Calculated properties

r2SCAN run on orthorhombic SrPoO3 [Pna21] finished: ρ_calc = 6.88 g/cc, energy above the lowest-energy combination of other phases = -26 meV/atom, energy of cohesion = 4.47 eV per atom
r2SCAN run on orthorhombic Ni4GeB [Pnma] finished: ρ_calc = 8.64 g/cc, energy above the lowest-energy combination of other phases = 22 meV/atom, energy of cohesion = 5.04 eV per atom, Fermi-level density of states = 0.53 per eV per atom
r2SCAN+rVV10 run on KTi12Sn2Bi4Sb8 [P6/mmm] finished: ρ_calc = 6.79 g/cc, energy above the lowest-energy combination of other phases = 46 meV/atom, energy of cohesion = 4.13 eV per atom, Fermi-level density of states = 0.55 per eV per atom
HSE06 run on triclinic PdHf3V8O24 [P-1] finished: ρ_calc = 4.88 g/cc
r2SCAN+rVV10 run on rhombohedral Ga2GeSiSe2 [R-3m] finished: ρ_calc = 4.67 g/cc, energy above the lowest-energy combination of other phases = 8 meV/atom, energy of cohesion = 3.83 eV per atom
r2SCAN+rVV10 run on tetragonal ZnCoS2 [I-42d] finished: ρ_calc = 4.21 g/cc, energy above the lowest-energy combination of other phases = 17 meV/atom, energy of cohesion = 3.92 eV per atom
r2SCAN+D4 run on trigonal ScI2 [P-3m1] finished: ρ_calc = 4.78 g/cc, energy above the lowest-energy combination of other phases = 25 meV/atom, Fermi-level density of states = 0.52 per eV per atom
r2SCAN0 run on triclinic Sr16HgZr7O32 [P-1] finished: ρ_calc = 5.36 g/cc, energy above the lowest-energy combination of other phases = 64 meV/atom